Simulation summary

At the r2SCAN meta-GGA level, interstitial arsenic in Sr$_4$Ti$_3$O$_{10}$ [I4/mmm] shows a Δμ$_{tot}$ of the cell upon incorporation of a single As atom of 1 μB.